| compound | symmetry | functional | result |
|---|---|---|---|
| O (oxygen) | Cmcm | DD-r²SCANH | computed smallest direct gap 2.365 eV |
| Cs2Pd2CoS4 | Fmmm | HSE | magnetic moment 0.11 μB/atom |